First-principles data

- Sn₂C₃Si₃ (P3m1): MACE-MPA-0 (machine-learned potential) bulk modulus 61 GPa
- monoclinic indium monoselenide: r2SCAN+D4 volume per atom 27.2 Å³ per atom